the WRh2 (001) surface [No. 141] (11.5 Å thick layer) was studied in r²SCAN, where its calculated Eg equals 0.00 eV.
Ca2Au3InGa4 [No. 115] was studied in LDA, where its DOS within ~0.4 eV of EF equals 0.408 states/eV per atom.
Sr substituting for Y (next to 7 Pd) in Y4Pd3Cu [Pmm2] (1 in 16) was studied in r²SCAN, where its DOS within ~0.4 eV of EF equals 0.642 states/eV per atom.
Cu_Pd (site 1 of 4) in MoPd9Ag2 [No. 123] (substituted fraction x = 1/18) was studied in WC, where its DOS within ~0.4 eV of EF equals 0.950 states/eV per atom.
As_Se (site 2 of 3) in SrSn4Se5 [No. 12] (substituted fraction x = 1/15) was studied in HSE06, where its calculated HOMO-LUMO gap equals 0.000 eV.
Within MACE-MPA-0+D3(BJ) (machine-learned potential), CsTlTeSe2 [C2/m] is found to have an E_form of -0.54 eV/atom.
Ta_Ca in CaMgLa2 [No. 123] (substituted fraction x = 1/8) was studied in r2SCAN+SOC, where its DOS within ~0.4 eV of EF equals 1.182 states/eV per atom.
Within AM05, Hg_Zn (site 1 of 2) in Mg3CdZn2O6 [No. 25] (substituted fraction x = 1/8) (remark: doubtful: it includes the strain energy of another functional's geometry) is found to have a substitution energy E_sub of 2.26 eV.